Simulation summary

PBEsol run on zinc-blende indium monoarsenide (F-43m), +1.5% uniaxial deformation along [111] finished: elastic strain energy = 1.668 meV/atom, axial stress under uniaxial loading (tensile positive) = 1.280 GPa
MACE-MPA-0 (machine-learned potential) run on tetragonal Hg3SeTe2 (I-4m2), same cell size and shape as Cd3SeTe2 finished: G_VRH = 13.48 GPa, Hill-averaged Young's modulus = 36.25 GPa, second-order elastic constant C11 = 62.62 GPa, second-order elastic constant C12 = 21.47 GPa, second-order elastic constant C13 = 33.96 GPa, second-order elastic constant C33 = 47.16 GPa
PBE run on rutile-type ZrO2 (P42/mnm), on the lattice of SnO2 finished: lowest ω_opt(Γ) (< 0 if imaginary) = 85.60 1/cm
WC run on tetragonal HfZrN2 (P4/mmm), -3% biaxial strain in (001), no Poisson relaxation finished: density of states N(E) averaged over approximately E_F ± 0.2 eV = 0.288 states/eV per atom, average band velocity magnitude at E_F = 10.53 10⁵ m/s